DD-PBE0 on HSE06 geometries gives Cr incorporated on the Sn sublattice in rutile SnO2 (charge -1, spin 3/2, about D2h symmetry, nucleus: Cr with 6 O at 2.02 to 2.03 Å, part of the defect and with the most spin) (remark: transition-metal guests' couplings missed their lab check; the orbital term is left out, and may be large) an isotropic ⁵³Cr hyperfine coupling a of 31.3 MHz and an axial ⁵³Cr hyperfine coupling b (A∥ = a + 2b) of 1.07 MHz.